Compound; Space group; Functional; Result
Ag2 Ba4 Pt1; No. 12; DFT (r2SCAN); "ε2 at 0.5 eV excluding the intraband (Drude) term 35; ε2 at 0.75 eV excluding the intraband (Drude) term 29; ε2 at 1 eV excluding the intraband (Drude) term 27; ε2 at 1.25 eV excluding the intraband (Drude) term 16; ε2 at 1.5 eV excluding the intraband (Drude) term 15; ε2 at 2 eV excluding the intraband (Drude) term 11"
HfCuAl; P-62m; DFT (r2SCAN); "ε2 at 0.5 eV excluding the intraband (Drude) term 43; ε2 at 0.75 eV excluding the intraband (Drude) term 45; ε2 at 1 eV excluding the intraband (Drude) term 47; ε2 at 1.25 eV excluding the intraband (Drude) term 38; ε2 at 1.5 eV excluding the intraband (Drude) term 30; ε2 at 2 eV excluding the intraband (Drude) term 22"
Fe1 Mn3; No. 123; DFT (r2SCAN); "ε2 at 0.5 eV excluding the intraband (Drude) term 28; ε2 at 0.75 eV excluding the intraband (Drude) term 22; ε2 at 1 eV excluding the intraband (Drude) term 26; ε2 at 1.25 eV excluding the intraband (Drude) term 34; ε2 at 1.5 eV excluding the intraband (Drude) term 43; ε2 at 2 eV excluding the intraband (Drude) term 34"
Au1 Br6 Cs2 Pd1; No. 139; r2SCAN+rVV10; "ε2 at 0.5 eV excluding the intraband (Drude) term 2.0; ε2 at 0.75 eV excluding the intraband (Drude) term 5.6; ε2 at 1 eV excluding the intraband (Drude) term 11; ε2 at 1.25 eV excluding the intraband (Drude) term 7.3; ε2 at 1.5 eV excluding the intraband (Drude) term 6.4; ε2 at 2 eV excluding the intraband (Drude) term 2.9"
Cu1 La1 Zn1; No. 51; DFT (r2SCAN); "ε2 at 3 eV excluding the intraband (Drude) term 7.9; ε2 at 5 eV excluding the intraband (Drude) term 6.4"
As4 Pd4 Sr3; No. 47; DFT (r2SCAN); "ε2 at 0.5 eV excluding the intraband (Drude) term 35; ε2 at 0.75 eV excluding the intraband (Drude) term 22; ε2 at 1 eV excluding the intraband (Drude) term 17; ε2 at 1.25 eV excluding the intraband (Drude) term 14; ε2 at 1.5 eV excluding the intraband (Drude) term 11; ε2 at 2 eV excluding the intraband (Drude) term 10"
Cu1 S1 Se1 Zn1; No. 160; DFT (r2SCAN); "ε2 at 0.5 eV excluding the intraband (Drude) term 36; ε2 at 0.75 eV excluding the intraband (Drude) term 17; ε2 at 1 eV excluding the intraband (Drude) term 4.8; ε2 at 1.25 eV excluding the intraband (Drude) term 2.0; ε2 at 1.5 eV excluding the intraband (Drude) term 1.0; ε2 at 2 eV excluding the intraband (Drude) term 0.66"
LaRh2Si2; I4/mmm; DFT (r2SCAN); "ε2 at 0.5 eV excluding the intraband (Drude) term 37; ε2 at 0.75 eV excluding the intraband (Drude) term 35; ε2 at 1 eV excluding the intraband (Drude) term 27; ε2 at 1.25 eV excluding the intraband (Drude) term 21; ε2 at 1.5 eV excluding the intraband (Drude) term 18; ε2 at 2 eV excluding the intraband (Drude) term 15"
Ga2 La1 Rh2; No. 139; DFT (r2SCAN); "ε2 at 3 eV excluding the intraband (Drude) term 9.7; ε2 at 5 eV excluding the intraband (Drude) term 7.0"
Ag2 Au6 Sb1; No. 65; DFT (r2SCAN); "ε2 at 0.5 eV excluding the intraband (Drude) term 94; ε2 at 0.75 eV excluding the intraband (Drude) term 82; ε2 at 1 eV excluding the intraband (Drude) term 58; ε2 at 1.25 eV excluding the intraband (Drude) term 39; ε2 at 1.5 eV excluding the intraband (Drude) term 24; ε2 at 2 eV excluding the intraband (Drude) term 10"
Gd1 Pt2 Si2; No. 129; DFT (r2SCAN); "ε2 at 0.5 eV excluding the intraband (Drude) term 50; ε2 at 0.75 eV excluding the intraband (Drude) term 26; ε2 at 1 eV excluding the intraband (Drude) term 22; ε2 at 1.25 eV excluding the intraband (Drude) term 22; ε2 at 1.5 eV excluding the intraband (Drude) term 16; ε2 at 2 eV excluding the intraband (Drude) term 12"
Mg9In2Sn; P4/mmm; DFT (r2SCAN); "ε2 at 0.5 eV excluding the intraband (Drude) term 49; ε2 at 0.75 eV excluding the intraband (Drude) term 21; ε2 at 1 eV excluding the intraband (Drude) term 41; ε2 at 1.25 eV excluding the intraband (Drude) term 49; ε2 at 1.5 eV excluding the intraband (Drude) term 38; ε2 at 2 eV excluding the intraband (Drude) term 23"
Ba2 Cu1 Pd1; No. 160; r2SCAN+rVV10; "ε2 at 0.5 eV excluding the intraband (Drude) term 20; ε2 at 0.75 eV excluding the intraband (Drude) term 23; ε2 at 1 eV excluding the intraband (Drude) term 15; ε2 at 1.25 eV excluding the intraband (Drude) term 13; ε2 at 1.5 eV excluding the intraband (Drude) term 12; ε2 at 2 eV excluding the intraband (Drude) term 9.3"
Cd2 La1 Pd1; No. 63; DFT (r2SCAN); "ε2 at 0.5 eV excluding the intraband (Drude) term 46; ε2 at 0.75 eV excluding the intraband (Drude) term 32; ε2 at 1 eV excluding the intraband (Drude) term 27; ε2 at 1.25 eV excluding the intraband (Drude) term 24; ε2 at 1.5 eV excluding the intraband (Drude) term 22; ε2 at 2 eV excluding the intraband (Drude) term 24"
S1 Se5 Sn6; No. 12; r2SCAN+rVV10; "ε2 at 0.5 eV excluding the intraband (Drude) term 20; ε2 at 0.75 eV excluding the intraband (Drude) term 17; ε2 at 1 eV excluding the intraband (Drude) term 20; ε2 at 1.25 eV excluding the intraband (Drude) term 24; ε2 at 1.5 eV excluding the intraband (Drude) term 28; ε2 at 2 eV excluding the intraband (Drude) term 39"
As3 Ge1 Hf6 P2; No. 12; DFT (r2SCAN); "ε2 at 3 eV excluding the intraband (Drude) term 12; ε2 at 5 eV excluding the intraband (Drude) term 11"
ScHfZr2; R3m; DFT (r2SCAN); "ε2 at 3 eV excluding the intraband (Drude) term 13; ε2 at 5 eV excluding the intraband (Drude) term 7.0"
Fe2CoPd3; Cmmm; DFT (r2SCAN); "ε2 at 3 eV excluding the intraband (Drude) term 14; ε2 at 5 eV excluding the intraband (Drude) term 6.0"
Ga1 La4 Mg3; No. 123; DFT (r2SCAN); "ε2 at 0.5 eV excluding the intraband (Drude) term 61; ε2 at 0.75 eV excluding the intraband (Drude) term 42; ε2 at 1 eV excluding the intraband (Drude) term 36; ε2 at 1.25 eV excluding the intraband (Drude) term 36; ε2 at 1.5 eV excluding the intraband (Drude) term 26; ε2 at 2 eV excluding the intraband (Drude) term 18"
Mg1 Ru1 Si1; No. 129; DFT (r2SCAN); "ε2 at 0.5 eV excluding the intraband (Drude) term 3.4; ε2 at 0.75 eV excluding the intraband (Drude) term 9.1; ε2 at 1 eV excluding the intraband (Drude) term 15; ε2 at 1.25 eV excluding the intraband (Drude) term 17; ε2 at 1.5 eV excluding the intraband (Drude) term 36; ε2 at 2 eV excluding the intraband (Drude) term 18"
In3 Mg1 Sn4; No. 123; DFT (r2SCAN); "ε2 at 0.5 eV excluding the intraband (Drude) term 174; ε2 at 0.75 eV excluding the intraband (Drude) term 81; ε2 at 1 eV excluding the intraband (Drude) term 49; ε2 at 1.25 eV excluding the intraband (Drude) term 40; ε2 at 1.5 eV excluding the intraband (Drude) term 38; ε2 at 2 eV excluding the intraband (Drude) term 22"
Al1 Ca2 O6 Pt1; No. 14; DFT (r2SCAN); "ε2 at 3 eV excluding the intraband (Drude) term 1.9; ε2 at 5 eV excluding the intraband (Drude) term 5.5"
ordered Ba0.5Sr0.25Ca0.25; No. 47; DFT (r2SCAN); "ε2 at 0.5 eV excluding the intraband (Drude) term 47; ε2 at 0.75 eV excluding the intraband (Drude) term 29; ε2 at 1 eV excluding the intraband (Drude) term 22; ε2 at 1.25 eV excluding the intraband (Drude) term 17; ε2 at 1.5 eV excluding the intraband (Drude) term 13; ε2 at 2 eV excluding the intraband (Drude) term 6.7"
B6 Cu1 Sc2; No. 55; DFT (r2SCAN); "ε2 at 0.5 eV excluding the intraband (Drude) term 51; ε2 at 0.75 eV excluding the intraband (Drude) term 38; ε2 at 1 eV excluding the intraband (Drude) term 24; ε2 at 1.25 eV excluding the intraband (Drude) term 17; ε2 at 1.5 eV excluding the intraband (Drude) term 15; ε2 at 2 eV excluding the intraband (Drude) term 13"
Nb1 Ru4 Ti5; No. 123; DFT (r2SCAN); "ε2 at 3 eV excluding the intraband (Drude) term 26; ε2 at 5 eV excluding the intraband (Drude) term 13"
BaIrBi2; Cmcm; r2SCAN+rVV10; "ε2 at 3 eV excluding the intraband (Drude) term 8.2; ε2 at 5 eV excluding the intraband (Drude) term 10"
In2 Ti1; No. 123; DFT (r2SCAN); "ε2 at 3 eV excluding the intraband (Drude) term 17; ε2 at 5 eV excluding the intraband (Drude) term 6.6"
As1 C2 Sn1 Ti4; No. 187; DFT (r2SCAN); "ε2 at 0.5 eV excluding the intraband (Drude) term 54; ε2 at 0.75 eV excluding the intraband (Drude) term 38; ε2 at 1 eV excluding the intraband (Drude) term 32; ε2 at 1.25 eV excluding the intraband (Drude) term 28; ε2 at 1.5 eV excluding the intraband (Drude) term 28; ε2 at 2 eV excluding the intraband (Drude) term 15"
Nb3Pt2N; P4132; DFT (r2SCAN); "ε2 at 0.5 eV excluding the intraband (Drude) term 146; ε2 at 0.75 eV excluding the intraband (Drude) term 88; ε2 at 1 eV excluding the intraband (Drude) term 49; ε2 at 1.25 eV excluding the intraband (Drude) term 33; ε2 at 1.5 eV excluding the intraband (Drude) term 30; ε2 at 2 eV excluding the intraband (Drude) term 25"
Au1 Ba1 Zn11; No. 12; DFT (r2SCAN); "ε2 at 0.5 eV excluding the intraband (Drude) term 109; ε2 at 0.75 eV excluding the intraband (Drude) term 65; ε2 at 1 eV excluding the intraband (Drude) term 51; ε2 at 1.25 eV excluding the intraband (Drude) term 47; ε2 at 1.5 eV excluding the intraband (Drude) term 39; ε2 at 2 eV excluding the intraband (Drude) term 27"
ordered Ta0.8Nb0.2Rh; No. 123; DFT (r2SCAN); "ε2 at 0.5 eV excluding the intraband (Drude) term 41; ε2 at 0.75 eV excluding the intraband (Drude) term 25; ε2 at 1 eV excluding the intraband (Drude) term 19; ε2 at 1.25 eV excluding the intraband (Drude) term 17; ε2 at 1.5 eV excluding the intraband (Drude) term 16; ε2 at 2 eV excluding the intraband (Drude) term 29"
Ag1 In1 Pt1 Zr1; No. 216; DFT (r2SCAN); "ε2 at 0.5 eV excluding the intraband (Drude) term 0.08; ε2 at 0.75 eV excluding the intraband (Drude) term 0.66; ε2 at 1 eV excluding the intraband (Drude) term 19; ε2 at 1.25 eV excluding the intraband (Drude) term 43; ε2 at 1.5 eV excluding the intraband (Drude) term 33; ε2 at 2 eV excluding the intraband (Drude) term 16"